DFT results

α-quartz germania (P3₁21), Hf_Ge–Al_Ge, charge 0, spin 1/2, about C1 symmetry, nucleus: Ge with 4 O at 1.73 to 1.75 Å, 3.62 Å from the atom with the most spin by r2SCAN on HSE06 geometries (remark: HSE06, which gave the structure, may spread the hole too far; the isotropic part lacks core polarization) → a_iso(⁷³Ge) 8.94 MHz, anisotropic ⁷³Ge hyperfine coupling constant b (A∥ = a + 2b) -0.07 MHz
diamond-cubic germanium, S_Ge–Ga_Ge, at the measured lattice, charge 0, spin 1/2, about C3v symmetry, nucleus: Ge with 4 Ge at 2.45 Å, 7.94 Å from the atom with the most spin, mean of 6 alike by DD-PBE0 on HSE06 geometries (remark: the cell is far too small for this state; sensitive to the k-mesh; the isotropic part lacks core polarization) → a_iso(⁷³Ge) -13.1 MHz, anisotropic ⁷³Ge hyperfine coupling constant b (A∥ = a + 2b) -0.23 MHz